DFT results

* a-SiO2 slab with 4.1 surface OH per nm², reaction O-H* + Ru(EtCp)(dmpd) → O-Ru(EtCp)* + Hdmpd (Ru(EtCp)(dmpd) = (2,4-dimethylpentadienyl)(ethylcyclopentadienyl)ruthenium) at a full inhibitor layer of (dimethylamino)trimethylsilane (bound by SiMe3(NMe2) + H* → SiC3H9* + C2H7N; 2.8 per nm²), less one molecule per cell,, A = 1.45 nm² per cell: ωB97M-V//r²SCAN+rVV10 (remark: not checked against measurements; one patch of a glass that a learned potential made; the slab has a lower form) final-state energy with products adsorbed, relative to reactants at infinite separation -0.15 eV, reaction energy to the fully separated products, referenced to the separated reactants 1.16 eV